* the aqueous cleavage of the Si-N bond of Si(OH)F2-NHSiH3 (a cluster model of silicon nitride) by H3PO4, 3 further explicit waters, etchant at 1 mol/L, associative path: ωB97M-V/SMD//B3LYP-D4 (remark: this method missed its lab check; no saddle was found, so a constrained structure stands in for it) Gibbs energy of the third transition state relative to the separated reactants (Si-N breaks, 25 °C) 19.1 kJ/mol
* cubic AuAl2 (space group #225), O at a vacancy trap on the Al sublattice, O next to 3 Al, one Au atom moved from its own site to a site of Al: r²SCAN (remark: rough, from a coarse k-mesh) relaxation volume -4.7 Å³
* GaN, (Mg_Ga–O_N) defect complex, in its lowest form at each charge: HSE06 (remark: not checked against measurements) change in formation energy at a hydrostatic volume change of -1.5% (charge 0) 44 meV, change in formation energy at a hydrostatic volume change of +1.5% (charge 0) -45 meV, change in formation energy at -2% biaxial strain in the (001) plane (charge 0) 102 meV, change in formation energy at +2% biaxial strain in the (001) plane (charge 0) -134 meV, change in formation energy at -1% strain under uniaxial stress along [100] in the most favourable orientation (charge 0) 17 meV, change in formation energy at +1% strain under uniaxial stress along [100] in the most favourable orientation (charge 0) -23 meV
* gaseous Ru(PhEt)(dmbd)⁺, doublet, cation of: (2,3-dimethylbutadiene)(ethylbenzene)ruthenium: ωB97X-D3(BJ) zero-point energy 8.330 eV
* amorphous InGaZnO4, O atom (bonded to 1 In and 3 Zn; 3.20 Å from the defect) at an O vacancy (charge 0; the missing O was bonded to 2 Ga and 1 Zn; nearest metals Ga at 1.1 Å, Zn at 2.1 Å, Ga at 2.8 Å, Ga at 3.0 Å and Ga at 3.2 Å): r²SCAN (remark: such values missed their lab check; a learned potential made the glass) quadrupole coupling C_Q of ¹⁷O -1.82 MHz, field-gradient asymmetry η 0.19
* Gd,Ge-codoped m-ZrO2 (P21/c), 6.25% Gd and 3.12% Ge per cation site, compensating V_O on 1.56% of O sites, stress-free, one quasi-random Zr29Gd2GeO63 cell: LDA (remark: not checked against measurements) mean optical permittivity 5.18
* Pd lattice-matched in-plane to an Au(110) substrate: rev-vdW-DF2 (remark: the same calculation in r2SCAN+rVV10 missed its lab check on wetting) energy per atom to add monolayer 1 from the unstrained bulk metal (negative if it wets) 0.19 eV, energy per atom to add monolayer 2 from the unstrained bulk metal 0.25 eV, energy per atom to add monolayer 3 from the unstrained bulk metal 0.05 eV, change in surface energy from the first monolayer, against the bulk metal 0.25 J/m², binding energy per atom of the first monolayer against free atoms (positive if bound) 3.84 eV, energy per atom to bury the first monolayer under the substrate's top layer -0.26 eV
* Pca2₁ ZrO2 with 6.25% Ti on the cation sites, (001) film at -1% biaxial strain, one quasi-random Zr30Ti2O64 cell, uniform polarization reversal through the tetragonal structure: PBEsol (remark: the same calculation in r2SCAN+rVV10 missed its lab check; real films switch at far lower fields) intrinsic coercive field from the path's steepest slope (forward) 8.9 MV/cm, intrinsic coercive field from the path's steepest slope (backward) 10.6 MV/cm
* C14 Laves phase ZrRe2, r2SCAN structure: r²SCAN+SOC mean Fermi velocity 3.20 ×10⁵ m/s
* cubic ZrN (space group #225), Sn_Zr, rich limits set by the pure elements or spontaneous vacancies, ignoring other compounds: optB86b-vdW on r²SCAN geometries (remark: not checked against measurements) solution energy (Zr-rich, Sn from bulk Sn) 5.89 eV, solution energy (N-rich, Sn from bulk Sn) 3.07 eV
* Se vacancy near the interface of amorphous HfO2 on monolayer WSe2, 1.6 Å into the monolayer WSe2 from interface 2, at a site bonded to 3 W: TASK (remark: one site in one model; shallow levels aren't counted) stable charge with the Fermi level at the VBM of monolayer WSe2 0.00 e, stable charge with the Fermi level at the CBM of monolayer WSe2 -1 e
* solid Ru(C5H4Br)(C5H5) (C5H4Br has SMILES Brc1ccc[cH-]1), molecular crystal, space group P21/m, 2 formula units per primitive cell: rev-vdW-DF2 (remark: this method missed its lab check on differences between like compounds; probably too high, as the crystal has no thermal expansion or disorder) sublimation entropy at 298 K and 1 bar 206 J/(mol K)
* gas-phase dissociation Si2H6⁺ → SiH3⁺ + SiH3: ωB97M-V//ωB97X-D3(BJ) (remark: not checked against measurements) dissociation energy at 0 K 1.68 eV
* the gas-phase dissociative electron attachment e⁻ + AlH2(NMe3) → AlH(NMe3) + H⁻: CCSD(T)//ωB97X-D3(BJ) (remark: not checked against measurements) thermochemical threshold energy at 0 K 1.80 eV
* amorphous mixed oxide of indium, gallium and zinc in the atomic proportions 1:1:4, O atom (bonded to 4 Zn; 3.61 Å from the defect) (the lower in shift of 2 such) at interstitial H (charge +1; as a hydroxyl; nearest metals Zn at 2.3 Å, Zn at 2.4 Å, Zn at 2.4 Å, Zn at 2.6 Å and Zn at 2.7 Å): r²SCAN (remark: not checked against measurements; a learned potential made the glass; includes a lasting rearrangement of the glass; without the cell's charged background, about 0.2 eV higher per unit of positive charge; with the core hole its sign may differ) initial-state O 1s binding-energy shift (relative to its element's mean in the defect-free film) -0.33 eV, initial-state O 1s binding-energy shift (relative to the same atom without the defect) -0.12 eV
* an isolated pair of neutral Se and Kr atoms, lowest electronic state found, spin-unrestricted: scalar-relativistic r²SCAN net number of unpaired spins (2.2 Å apart) 0.00, net number of unpaired spins (2.4 Å apart) 0.00, net number of unpaired spins (2.6 Å apart) 2, net number of unpaired spins (2.8 Å apart) 2, net number of unpaired spins (3 Å apart) 2, net number of unpaired spins (3.25 Å apart) 2